Relaxed structures from a DFT study of these cases:
- a regular C-C bond with added S near the interface of SiO2 on the polar faces of 4H-SiC (model 4)
- a regular C-C bond near the interface of SiO2 on the polar faces of 4H-SiC (model 4)

They can include metastable forms and reference structures, such as a clean host or a free molecule. Learned potentials proposed many of the starting structures, and made any amorphous part.

A periodic cell (C92H8O62SSi118), relaxed in r2SCAN:
281
Lattice="11.0972 0 0 -0.4268 11.089 0 -0.2095 -0.4619 25.8273" pbc="T T T"
C 8.885 4.109 0.648
C 10.211 9.207 0.551
C 1.645 0.384 0.705
C 9.736 1.114 0.715
C 6.713 1.91 0.685
C 0.763 3.321 0.705
C 7.176 9.956 0.69
C 4.18 10.656 0.738
C 3.768 2.566 0.825
C 5.92 4.708 0.808
C 2.945 5.525 0.773
C -0.046 6.27 0.757
C 8.043 7.024 0.79
C 5.07 7.728 0.822
C 2.181 8.551 0.759
Si 6.314 0.144 1.255
Si 0.35 1.599 1.338
Si 8.45 2.362 1.298
Si 10.594 4.56 1.339
Si 1.678 6.779 1.299
Si 9.767 7.512 1.305
Si 0.803 9.738 1.305
Si 8.919 10.451 1.258
Si 3.348 0.833 1.371
Si 2.478 3.808 1.351
Si 7.627 5.296 1.37
Si 4.643 5.998 1.359
Si 6.768 8.23 1.383
Si 5.444 3.048 1.512
Si 3.84 8.963 1.51
C 6.346 0.122 3.193
C 0.361 1.591 3.229
C 8.468 2.341 3.21
C 10.601 4.55 3.232
C 1.659 6.782 3.214
C 9.762 7.517 3.213
C 0.793 9.718 3.209
C 8.91 10.454 3.181
C 3.352 0.839 3.261
C 5.474 3.052 3.346
C 2.488 3.805 3.251
C 7.622 5.287 3.26
C 4.653 6.01 3.26
C 6.773 8.249 3.265
C 3.807 8.979 3.343
Si 9.747 1.097 3.837
Si -0.056 6.284 3.842
Si 10.181 9.231 3.845
Si 7.199 9.979 3.844
Si 1.639 0.355 3.861
Si 6.776 1.826 3.882
Si 3.756 2.566 3.906
Si 0.78 3.317 3.864
Si 8.901 4.054 3.869
Si 5.922 4.791 3.906
Si 2.929 5.535 3.86
Si 8.059 7.017 3.869
Si 5.082 7.735 3.91
Si 2.072 8.491 3.877
Si 4.225 10.719 3.89
C 1.64 0.358 5.749
C 9.746 1.097 5.737
C 0.781 3.313 5.749
C 2.925 5.535 5.747
C -0.063 6.276 5.736
C 10.177 9.236 5.737
C 7.195 9.979 5.743
C 6.774 1.831 5.771
C 3.77 2.57 5.779
C 8.9 4.049 5.758
C 5.92 4.792 5.78
C 8.05 7.013 5.757
C 5.069 7.747 5.782
C 2.066 8.495 5.759
C 4.217 10.717 5.771
Si 8.049 0.603 6.399
Si 5.064 1.345 6.409
Si 2.06 2.088 6.39
Si 10.176 2.817 6.391
Si 7.199 3.557 6.405
Si 4.204 4.301 6.387
Si 1.214 5.04 6.37
Si 9.328 5.777 6.38
Si 6.343 6.516 6.404
Si 3.352 7.258 6.387
Si 0.357 8.002 6.379
Si 8.47 8.744 6.378
Si 5.494 9.481 6.401
Si 2.502 10.222 6.386
Si 10.6 10.96 6.376
C 11.026 -0.121 8.27
C 8.043 0.605 8.298
C 5.063 1.342 8.304
C 2.063 2.097 8.276
C 10.175 2.816 8.296
C 7.198 3.557 8.303
C 4.207 4.296 8.268
C 1.213 5.04 8.256
C 9.32 5.775 8.273
C 6.328 6.516 8.287
C 3.349 7.257 8.274
C 0.353 8.003 8.272
C 8.462 8.744 8.274
C 5.49 9.481 8.3
C 2.501 10.223 8.278
Si 1.643 0.374 8.886
Si 9.742 1.091 8.934
Si 6.768 1.836 8.94
Si 3.776 2.577 8.896
Si 0.783 3.328 8.913
Si 8.907 4.054 8.93
Si 5.907 4.787 8.907
Si 2.924 5.521 8.879
Si -0.067 6.265 8.88
Si 8.033 7.011 8.888
Si 5.052 7.755 8.914
Si 2.07 8.492 8.886
Si 10.169 9.247 8.888
Si 7.196 9.976 8.934
Si 4.205 10.705 8.934
C 2.926 5.506 10.747
C 1.644 0.386 10.754
C 9.731 1.089 10.841
C 6.765 1.839 10.84
C 3.777 2.57 10.771
C 0.78 3.336 10.811
C 8.909 4.06 10.834
C 5.898 4.782 10.791
C -0.063 6.265 10.753
C 8.024 7.011 10.757
C 5.046 7.758 10.806
C 2.066 8.487 10.761
C 10.17 9.252 10.766
C 7.193 9.98 10.839
C 4.201 10.698 10.841
Si 9.75 7.509 11.323
Si 3.348 0.867 11.421
Si 0.349 1.602 11.407
Si 5.459 3.057 11.442
Si 2.509 3.782 11.42
Si 7.602 5.285 11.41
Si 4.612 6.023 11.393
Si 1.654 6.742 11.352
Si 6.763 8.252 11.428
Si 0.796 9.748 11.35
Si 6.337 0.119 11.491
Si 8.469 2.343 11.491
Si 10.613 4.58 11.488
Si 3.745 8.966 11.467
Si 8.9 10.442 11.513
C 9.743 7.508 13.14
C 1.689 6.685 13.197
C 0.834 9.792 13.191
C 3.378 1.003 13.335
C 0.326 1.608 13.263
C 2.618 3.658 13.336
C 7.565 5.277 13.293
C 4.591 6.029 13.267
C 6.769 8.248 13.321
C 6.331 0.124 13.404
C 8.447 2.359 13.414
C 5.303 3.014 13.362
C 3.72 8.96 13.422
C 10.636 4.608 13.486
C 8.907 10.41 13.536
C 3.766 2.543 13.785
Si 8.092 7.02 13.816
Si 1.631 0.409 13.861
Si 5.816 4.789 13.885
Si 2.926 5.459 13.89
Si -0.008 6.474 13.933
Si 5.076 7.713 13.921
Si 1.893 8.42 13.921
Si 10.338 9.101 13.938
Si 9.754 1.102 14.002
Si 6.72 1.866 14.045
Si 0.826 3.28 13.967
Si 8.857 4.114 14.025
Si 4.172 10.721 13.976
Si 7.13 9.941 14.078
C 0.372 8.012 15.149
O 8.425 6.997 15.428
O 1.419 0.422 15.503
O 5.689 4.948 15.524
O 2.828 5.463 15.53
O 5.363 7.537 15.541
O 10 1.182 15.638
S 3.793 2.33 15.589
O 0.752 3.032 15.606
O 4.208 10.475 15.602
O 6.983 1.977 15.669
O 8.614 4.374 15.651
O 6.781 9.89 15.715
H 4.427 3.475 15.837
Si 0.411 1.533 16.172
H 0.377 8.074 16.23
Si 8.464 5.77 16.492
Si 5.626 6.257 16.513
Si 5.434 10.19 16.619
Si 2.912 5.541 17.145
Si 6.732 1.864 17.262
O 7.056 6.061 17.306
O 9.793 5.777 17.4
O 6.112 0.411 17.525
O 1.456 6.145 17.543
O 4.323 6.314 17.477
O 5.665 2.99 17.719
O 0.542 1.46 17.756
O 4.932 9.175 17.803
O 3.23 4.182 17.978
O 8.04 1.91 18.238
Si -0.016 6.244 18.24
O -0.347 7.796 18.588
Si 4.507 3.5 18.73
Si 0.245 0.903 19.237
O 10.499 10.41 19.176
Si 4.593 9.643 19.331
O 3.917 -0.264 19.428
O 3.804 2.29 19.482
O 0.064 5.267 19.55
Si -0.012 8.978 19.641
O 10.14 1.818 19.838
Si 8.515 1.959 19.801
O 5.357 4.393 19.795
O 1.589 9.028 19.784
O 5.945 10.097 20.034
O 1.606 0.982 20.108
Si 3.224 0.981 20.177
O 2.274 6.493 20.237
O 4.047 8.4 20.226
O 7.906 3.377 20.359
Si 2.543 8.044 20.645
O 8.02 0.766 20.796
Si 1.107 5.474 20.753
Si 6.449 3.89 20.897
O 8.223 9.242 20.931
O 10.575 8.508 21.107
Si 7.079 10.358 21.111
O 1.832 4.169 21.39
O 5.824 2.576 21.599
O 3.663 1.07 21.748
O 8.594 6.737 21.741
Si 9.15 8.257 21.803
O 6.579 5.108 21.944
O 0.411 6.188 22.03
O 2.155 8.221 22.225
Si 4.581 2.149 22.518
O 6.567 10.074 22.625
Si 7.519 6.103 22.782
O 3.794 3.501 22.944
Si 2.456 4.371 22.894
Si 1.399 7.026 23.04
O 2.623 5.951 23.306
O 6.652 7.373 23.392
O 9.18 8.57 23.408
Si 6.257 8.94 23.745
O 5.207 1.532 23.889
O 8.278 5.185 23.924
O 7.654 2.556 24.046
O 4.648 9.022 23.952
O 2.975 -0.353 24.138
O 1.009 1.428 24.104
O 10.124 3.234 24.093
O 1.473 3.924 24.071
O -0.017 10.056 24.072
O 0.327 7.463 24.176
Si 10.372 8.679 24.514
Si 8.663 3.723 24.588
Si 1.478 -0.002 24.677
Si 0.481 2.839 24.686
Si 6.273 2.273 24.86
Si 3.47 9.617 24.872
O 7.045 9.462 25.064
O 5.739 3.833 25.216
O 2.454 8.32 25.196
H 9.53 0.661 25.443
H 2.772 5.072 25.51
H -0.261 5.791 25.489
H 7.792 6.565 25.528
H 3.624 2.116 25.558
H 4.803 7.271 25.557

A periodic cell (C92H8O62SSi118, charge -1, net moment 1 μB), relaxed in r2SCAN:
281
Lattice="11.0972 0 0 -0.4268 11.089 0 -0.2095 -0.4619 25.8273" pbc="T T T"
C 10.216 9.208 0.548
C 8.889 4.111 0.647
C 1.65 0.386 0.704
C 9.741 1.116 0.713
C 6.716 1.912 0.682
C 0.767 3.323 0.704
C 7.179 9.958 0.688
C 4.184 10.658 0.735
C 3.772 2.568 0.822
C 5.923 4.71 0.806
C 2.949 5.527 0.77
C -0.042 6.272 0.754
C 8.047 7.027 0.788
C 5.073 7.73 0.82
C 2.185 8.553 0.758
Si 6.317 0.146 1.256
Si 0.354 1.601 1.34
Si 8.454 2.364 1.298
Si 10.598 4.562 1.34
Si 1.682 6.781 1.3
Si 9.772 7.514 1.305
Si 0.807 9.74 1.307
Si 8.923 10.453 1.258
Si 3.352 0.835 1.373
Si 2.483 3.811 1.353
Si 7.63 5.298 1.371
Si 4.646 6 1.36
Si 6.772 8.232 1.383
Si 5.447 3.05 1.512
Si 3.843 8.964 1.51
C 6.349 0.123 3.191
C 0.365 1.593 3.227
C 8.472 2.343 3.207
C 2.491 3.808 3.249
C 10.605 4.552 3.23
C 1.663 6.785 3.212
C 9.766 7.519 3.211
C 0.796 9.72 3.208
C 8.914 10.456 3.178
C 3.355 0.841 3.259
C 5.477 3.054 3.343
C 7.625 5.288 3.257
C 4.656 6.012 3.258
C 6.776 8.251 3.262
C 3.81 8.981 3.341
Si 9.751 1.099 3.84
Si -0.052 6.286 3.846
Si 10.185 9.233 3.848
Si 7.203 9.981 3.846
Si 1.642 0.357 3.864
Si 6.78 1.828 3.883
Si 3.759 2.568 3.909
Si 0.784 3.319 3.868
Si 8.904 4.056 3.871
Si 5.924 4.793 3.908
Si 2.932 5.537 3.863
Si 8.063 7.02 3.871
Si 5.085 7.737 3.913
Si 2.076 8.493 3.881
Si 4.228 10.721 3.893
C 1.643 0.359 5.748
C 9.749 1.098 5.735
C 0.784 3.315 5.749
C 2.927 5.538 5.745
C -0.059 6.279 5.734
C 10.181 9.238 5.736
C 7.198 9.981 5.739
C 6.778 1.833 5.766
C 3.771 2.573 5.777
C 8.903 4.051 5.754
C 5.922 4.793 5.777
C 8.055 7.015 5.753
C 5.071 7.749 5.78
C 2.069 8.497 5.757
C 4.219 10.72 5.769
Si 8.052 0.605 6.401
Si 5.067 1.349 6.41
Si 2.062 2.087 6.397
Si 10.179 2.819 6.395
Si 7.202 3.559 6.407
Si 4.205 4.304 6.392
Si 1.217 5.042 6.376
Si 9.333 5.779 6.384
Si 6.346 6.518 6.403
Si 3.353 7.261 6.394
Si 0.361 8.004 6.386
Si 8.474 8.746 6.383
Si 5.497 9.483 6.403
Si 2.503 10.222 6.393
Si 10.604 10.961 6.382
C -0.068 -0.12 8.27
C 8.045 0.608 8.294
C 5.066 1.347 8.296
C 2.064 2.094 8.279
C 10.177 2.818 8.293
C 7.2 3.561 8.298
C 4.205 4.3 8.269
C 1.216 5.04 8.257
C 9.326 5.778 8.27
C 6.332 6.517 8.276
C 3.348 7.259 8.274
C 0.357 8.005 8.274
C 8.467 8.746 8.272
C 5.492 9.483 8.294
C 2.502 10.223 8.279
Si 1.645 0.369 8.902
Si 9.745 1.093 8.938
Si 6.77 1.84 8.94
Si 3.777 2.579 8.901
Si 0.785 3.328 8.919
Si 8.909 4.057 8.93
Si 5.908 4.79 8.909
Si 2.922 5.527 8.894
Si -0.06 6.268 8.892
Si 8.035 7.012 8.887
Si 5.055 7.754 8.913
Si 2.071 8.494 8.908
Si 10.175 9.248 8.901
Si 7.197 9.977 8.936
Si 4.207 10.711 8.934
C 8.024 7.012 10.746
C 1.644 0.376 10.769
C 9.733 1.089 10.836
C 6.767 1.844 10.832
C 3.777 2.573 10.77
C 0.781 3.334 10.81
C 8.911 4.063 10.825
C 5.898 4.784 10.785
C 2.92 5.514 10.759
C -0.056 6.268 10.757
C 5.052 7.753 10.787
C 2.075 8.49 10.776
C 10.178 9.253 10.772
C 7.194 9.982 10.83
C 4.204 10.711 10.822
Si 9.751 7.508 11.321
Si 3.35 0.867 11.425
Si 0.352 1.599 11.412
Si 5.459 3.06 11.439
Si 2.509 3.786 11.427
Si 7.602 5.287 11.406
Si 4.611 6.029 11.395
Si 1.654 6.758 11.4
Si 6.761 8.252 11.424
Si 0.804 9.732 11.402
Si 6.337 0.121 11.486
Si 8.471 2.346 11.485
Si 10.614 4.582 11.494
Si 3.77 8.975 11.476
Si 8.9 10.441 11.518
C 9.733 7.5 13.121
C 1.682 6.69 13.244
C 0.835 9.777 13.249
C 3.381 1.006 13.339
C 0.327 1.604 13.266
C 2.618 3.655 13.336
C 7.562 5.274 13.282
C 4.592 6.034 13.264
C 6.778 8.248 13.309
C 6.339 0.14 13.394
C 8.447 2.365 13.402
C 5.306 3.019 13.354
C 3.787 8.983 13.355
C 10.63 4.599 13.47
C 8.895 10.416 13.515
C 3.766 2.539 13.784
Si 8.09 7.02 13.803
Si 1.631 0.393 13.863
Si 5.812 4.795 13.883
Si 2.92 5.468 13.897
Si 5.074 7.734 13.901
Si 4.183 10.71 13.946
Si 9.746 1.098 13.981
Si 6.727 1.871 14.037
Si 0.823 3.284 13.955
Si 8.86 4.118 14.011
Si -0.03 6.483 13.963
Si 10.318 9.077 13.973
Si 1.907 8.415 14.116
Si 7.129 9.946 14.057
C 0.203 7.959 15.188
O 8.37 6.993 15.421
O 1.423 0.452 15.52
O 5.696 4.943 15.515
O 2.827 5.439 15.534
O 5.362 7.542 15.527
O 9.981 1.185 15.625
S 3.936 2.489 15.597
O 0.764 3.035 15.603
O 8.626 4.375 15.642
O 4.212 10.513 15.584
O 7.015 1.981 15.663
O 6.782 9.907 15.702
H 3.054 1.517 15.861
Si 0.379 1.546 16.16
H 0.277 8.039 16.261
Si 8.452 5.771 16.481
Si 5.626 6.255 16.49
Si 5.433 10.211 16.595
Si 2.919 5.537 17.136
Si 6.748 1.877 17.25
O 7.047 6.052 17.309
O 9.773 5.781 17.41
O 6.099 0.434 17.514
O 1.458 6.142 17.545
O 4.329 6.311 17.468
O 0.513 1.476 17.749
O 5.734 3.031 17.754
O 4.939 9.193 17.785
O 3.224 4.201 18.019
O 8.064 1.884 18.23
Si -0.019 6.241 18.222
O -0.352 7.788 18.608
Si 4.528 3.52 18.714
Si 0.247 0.911 19.229
O 10.512 10.415 19.179
Si 4.599 9.644 19.311
O 3.916 -0.272 19.428
O 3.849 2.276 19.448
O 0.068 5.263 19.539
Si -0.006 8.979 19.639
Si 8.52 1.955 19.792
O 5.345 4.407 19.817
O 1.595 9.025 19.78
O 10.145 1.815 19.855
O 5.946 10.099 20.029
O 1.621 1.004 20.082
Si 3.239 0.992 20.156
O 2.288 6.489 20.236
O 4.057 8.398 20.209
O 7.905 3.373 20.345
Si 2.555 8.042 20.63
Si 1.113 5.473 20.736
O 8.021 0.766 20.798
Si 6.454 3.895 20.89
O 8.223 9.241 20.929
O -0.513 8.531 21.117
Si 7.078 10.359 21.104
O 1.831 4.168 21.386
O 5.836 2.583 21.607
O 3.664 1.088 21.734
O 8.61 6.744 21.746
Si 9.158 8.267 21.802
O 6.599 5.108 21.944
O 0.417 6.191 22.014
O 2.168 8.222 22.214
Si 4.585 2.158 22.512
O 6.568 10.073 22.621
Si 7.533 6.106 22.781
O 3.797 3.509 22.943
Si 2.456 4.375 22.887
Si 1.402 7.03 23.023
O 2.622 5.953 23.302
O 6.66 7.374 23.392
O 9.181 8.581 23.409
Si 6.261 8.941 23.742
O 5.205 1.537 23.885
O 8.29 5.188 23.926
O 7.656 2.559 24.045
O 4.652 9.02 23.951
O 2.98 -0.352 24.135
O 1.017 1.43 24.104
O 10.127 3.231 24.093
O 1.474 3.926 24.066
O -0.011 10.061 24.07
O 0.33 7.469 24.161
Si 10.378 8.683 24.511
Si 8.668 3.724 24.589
Si 1.485 0 24.677
Si 0.486 2.841 24.686
Si 6.274 2.276 24.857
Si 3.475 9.618 24.872
O 7.047 9.467 25.061
O 5.742 3.836 25.213
O 2.456 8.324 25.194
H 9.535 0.663 25.441
H 2.776 5.074 25.507
H -0.256 5.794 25.486
H 7.796 6.567 25.526
H 3.627 2.118 25.556
H 4.806 7.273 25.555

A periodic cell (C92H8O62SSi118, charge -1, net moment 1 μB), relaxed in r2SCAN:
281
Lattice="11.0972 0 0 -0.4268 11.089 0 -0.2095 -0.4619 25.8273" pbc="T T T"
C 8.887 4.112 0.641
C 10.214 9.208 0.552
C 1.648 0.386 0.706
C 9.74 1.115 0.715
C 6.713 1.908 0.68
C 0.765 3.322 0.704
C 7.179 9.954 0.692
C 4.182 10.658 0.736
C 3.771 2.567 0.823
C 5.923 4.707 0.804
C 2.949 5.526 0.772
C -0.041 6.271 0.756
C 8.048 7.025 0.786
C 5.074 7.729 0.821
C 2.184 8.553 0.76
Si 6.317 0.144 1.257
Si 0.354 1.601 1.343
Si 8.452 2.363 1.296
Si 10.597 4.561 1.34
Si 1.683 6.78 1.303
Si 9.773 7.513 1.307
Si 0.807 9.74 1.309
Si 8.923 10.452 1.262
Si 3.351 0.835 1.375
Si 2.482 3.81 1.354
Si 7.63 5.296 1.369
Si 4.647 5.999 1.36
Si 6.773 8.23 1.385
Si 5.447 3.048 1.513
Si 3.844 8.964 1.511
C 6.353 0.123 3.192
C 0.369 1.594 3.231
C 8.474 2.343 3.208
C 10.609 4.551 3.232
C 1.669 6.784 3.215
C 9.771 7.519 3.212
C 0.801 9.721 3.211
C 8.918 10.457 3.181
C 3.359 0.841 3.262
C 5.481 3.053 3.344
C 2.495 3.807 3.251
C 7.629 5.287 3.257
C 4.661 6.012 3.259
C 6.781 8.251 3.263
C 3.814 8.982 3.342
Si 9.756 1.099 3.844
Si -0.046 6.285 3.847
Si 7.207 9.982 3.847
Si 1.647 0.358 3.869
Si 6.784 1.827 3.887
Si 3.763 2.568 3.914
Si 0.79 3.318 3.873
Si 8.909 4.055 3.873
Si 5.929 4.791 3.91
Si 2.938 5.536 3.866
Si 8.069 7.019 3.87
Si 5.09 7.738 3.913
Si 2.081 8.494 3.882
Si 10.19 9.235 3.85
Si 4.233 10.723 3.897
C 9.759 1.1 5.741
C 2.937 5.537 5.749
C -0.049 6.278 5.735
C 8.065 7.016 5.75
C 10.19 9.241 5.738
C 7.206 9.984 5.74
C 1.652 0.362 5.754
C 6.785 1.833 5.771
C 3.78 2.573 5.785
C 0.795 3.314 5.755
C 8.913 4.05 5.756
C 5.93 4.792 5.779
C 5.08 7.752 5.778
C 2.077 8.499 5.758
C 4.227 10.723 5.773
Si 8.061 0.608 6.407
Si 5.075 1.35 6.422
Si 2.074 2.088 6.41
Si 10.191 2.82 6.402
Si 7.212 3.559 6.41
Si 4.215 4.301 6.402
Si 1.228 5.042 6.38
Si 9.342 5.779 6.382
Si 6.356 6.519 6.397
Si 3.363 7.262 6.391
Si 0.369 8.004 6.385
Si 8.482 8.749 6.379
Si 5.505 9.487 6.405
Si 2.513 10.226 6.398
Si 10.615 10.964 6.389
C -0.05 -0.116 8.28
C 8.06 0.613 8.302
C 5.077 1.349 8.312
C 2.081 2.094 8.298
C 10.196 2.82 8.302
C 7.216 3.561 8.301
C 4.218 4.295 8.284
C 1.231 5.04 8.261
C 9.338 5.779 8.267
C 6.347 6.519 8.265
C 3.363 7.263 8.267
C 0.367 8.005 8.27
C 8.476 8.751 8.264
C 5.502 9.491 8.297
C 2.514 10.227 8.283
Si 1.665 0.37 8.925
Si 9.762 1.096 8.948
Si 3.791 2.572 8.937
Si 0.804 3.331 8.935
Si 8.927 4.059 8.933
Si 5.926 4.796 8.905
Si 2.939 5.534 8.894
Si -0.048 6.267 8.89
Si 8.048 7.017 8.876
Si 5.072 7.756 8.901
Si 2.083 8.496 8.899
Si 10.183 9.25 8.895
Si 7.21 9.981 8.937
Si 6.783 1.843 8.953
Si 4.215 10.713 8.951
C 8.04 7.02 10.731
C 1.67 0.374 10.801
C 9.755 1.096 10.847
C 6.779 1.848 10.849
C 3.795 2.565 10.831
C 0.811 3.338 10.832
C 8.934 4.064 10.827
C 5.925 4.797 10.773
C 2.942 5.529 10.755
C -0.043 6.266 10.754
C 5.077 7.756 10.766
C 2.088 8.493 10.759
C 10.181 9.253 10.759
C 7.209 9.989 10.831
C 4.211 10.709 10.845
Si 9.762 7.509 11.311
Si 0.378 1.598 11.436
Si 2.541 3.812 11.444
Si 7.634 5.3 11.392
Si 4.64 6.039 11.383
Si 1.664 6.772 11.383
Si 6.779 8.258 11.416
Si 0.804 9.717 11.389
Si 6.344 0.117 11.498
Si 3.367 0.851 11.513
Si 8.485 2.349 11.493
Si 5.486 3.089 11.454
Si 10.639 4.579 11.505
Si 3.787 8.952 11.463
Si 8.915 10.447 11.52
C 9.742 7.485 13.108
C 1.663 6.749 13.222
C 0.761 9.693 13.217
C 0.366 1.595 13.289
C 5.418 3.174 13.344
C 2.645 3.826 13.333
C 7.641 5.316 13.265
C 4.637 6.037 13.252
C 6.805 8.254 13.304
C 3.812 8.865 13.319
C 6.318 0.126 13.404
C 8.445 2.368 13.404
C 3.298 0.622 13.451
C 10.668 4.582 13.488
C 8.908 10.426 13.525
Si 8.122 7.035 13.797
Si 1.536 0.243 13.897
Si 5.936 4.878 13.858
Si 2.914 5.597 13.862
Si 5.115 7.705 13.889
Si 9.752 1.123 13.996
Si 6.7 1.881 14.027
C 3.967 3.23 14.022
Si 0.896 3.278 13.982
Si 8.89 4.118 14.013
Si -0.027 6.475 13.959
Si 10.292 9.041 13.969
Si 4.206 10.514 13.951
Si 1.874 8.418 14.119
Si 7.149 9.952 14.059
S 3.676 1.722 14.843
H 4.108 3.837 14.919
C 0.179 7.941 15.197
O 8.378 7 15.421
O 1.271 0.284 15.536
O 5.786 4.982 15.498
O 2.838 5.519 15.507
O 5.384 7.548 15.53
O 9.959 1.275 15.637
O 6.97 1.965 15.648
O 0.865 2.99 15.623
O 8.637 4.38 15.64
O 4.246 10.293 15.585
O 6.841 9.875 15.71
Si 0.392 1.513 16.163
H 0.241 8.022 16.271
Si 8.472 5.777 16.479
Si 5.664 6.267 16.5
Si 5.476 10.104 16.602
Si 2.925 5.571 17.11
Si 6.676 1.827 17.22
O 7.079 6.067 17.33
O 9.801 5.781 17.396
O 6.094 0.36 17.481
O 1.478 6.18 17.548
O 4.356 6.291 17.471
O 5.529 2.909 17.571
O 0.532 1.461 17.753
O 4.997 9.129 17.838
O 3.192 4.165 17.885
Si -0.005 6.254 18.218
O 7.944 1.917 18.253
Si 4.459 3.472 18.633
O -0.354 7.793 18.612
Si 0.226 0.902 19.224
O 10.48 10.409 19.179
Si 4.598 9.656 19.327
O 3.908 -0.256 19.393
O 3.749 2.309 19.46
O 0.084 5.271 19.531
Si -0.021 8.983 19.646
O 5.371 4.342 19.681
O 10.111 1.819 19.804
Si 8.487 1.964 19.791
O 1.581 9.039 19.799
O 1.585 0.972 20.108
O 5.918 10.153 20.065
Si 3.205 0.983 20.151
O 2.291 6.504 20.248
O 4.046 8.429 20.245
O 7.906 3.389 20.36
Si 1.113 5.484 20.739
Si 2.544 8.059 20.65
O 8.025 0.781 20.819
Si 6.429 3.9 20.837
O 8.198 9.243 20.937
O 10.563 8.531 21.12
Si 7.071 10.377 21.127
O 1.827 4.176 21.386
O 5.804 2.603 21.573
O 3.661 1.074 21.721
O 8.591 6.742 21.737
Si 9.138 8.265 21.804
O 6.545 5.14 21.87
O 0.409 6.197 22.015
O 2.152 8.23 22.232
Si 4.573 2.156 22.496
O 6.569 10.088 22.644
Si 7.494 6.099 22.748
O 3.782 3.5 22.942
Si 2.447 4.374 22.889
Si 1.392 7.03 23.033
O 2.614 5.953 23.305
O 6.638 7.372 23.373
O 9.172 8.574 23.412
Si 6.253 8.939 23.745
O 5.206 1.538 23.866
O 8.237 5.166 23.89
O 7.653 2.542 24.044
O 4.644 9.024 23.95
O 2.973 -0.348 24.137
O 1.002 1.429 24.104
O 10.12 3.242 24.089
O 1.465 3.926 24.066
O -0.017 10.057 24.072
O 0.319 7.463 24.17
Si 10.369 8.68 24.514
Si 8.653 3.721 24.577
Si 1.477 0 24.678
Si 0.476 2.842 24.686
Si 6.268 2.268 24.852
Si 3.468 9.62 24.873
O 7.045 9.445 25.067
O 5.74 3.829 25.211
O 2.45 8.325 25.195
H 9.538 0.662 25.442
H 2.775 5.072 25.509
H -0.254 5.792 25.489
H 7.798 6.565 25.523
H 3.626 2.117 25.557
H 4.808 7.273 25.556
